DFT results

Crystal & Symmetry & Functional & Result \\
\hline
AuPO$_{4}$ & I$\bar{4}$, No. 82 & r2SCAN meta-GGA & average QTAIM charge of Au 1.37 e; average QTAIM charge of P 3.86 e; average QTAIM charge of O -1.31 e \\
ScHf$_{3}$Zr$_{3}$N$_{8}$ & R$\bar{3}$m, No. 166 & r2SCAN meta-GGA & average QTAIM charge of Sc 1.83 e; average QTAIM charge of Hf 2.23 e; average QTAIM charge of Zr 2.13 e; average QTAIM charge of N -1.86 e \\